Simulation summary

crystal	case	functional	remark	trap energy E$_{T}$ − E$_{V}$ for the +1/0 transition, referenced to the Si valence band [eV]	trap energy E$_{T}$ − E$_{V}$ for the 0/-1 transition, referenced to the Si valence band [eV]
Si dangling bond (backed by three Si) near the interface of SiO2 on Si(001) under 1.5% biaxial tension	0.9 Å into the Si from interface 2	HISS	one site in one model; one charge is only metastable; the same calculation in HSE06 failed its lab check	-0.10	1.20